[CHGNet 0.3.0 (machine-learned potential)] Gd2SiMoO8 (I-4) (remark: without LO-TO splitting): maximum zone-center phonon frequency (no LO-TO splitting) = 843 cm-1
[PBEsol+SOC] Ti3PdSi4 (Pm): electronic density of states near the Fermi level (within about 0.2 eV) = 0.685 states/eV per atom
[PBE] ScSbGe2Te2 (P4mm), +1% biaxial strain in the (001) plane, other dimensions held: calculated energy band gap = 0.00 eV
[PBE+D3(BJ)] SSb4Te5 (Pm), [001] axis strained uniaxially by +3%: calculated energy band gap = 0.24 eV